Calculated properties

r2SCAN+rVV10 run on tetragonal (P42/nmc) ZrO2 with Ga on 6.25% of the cation sites and compensating vacancies on 1.56% of the O sites, stress-free, one quasi-random Zr30Ga2O63 cell finished: unit-cell volume per cation site = 33.35 Å3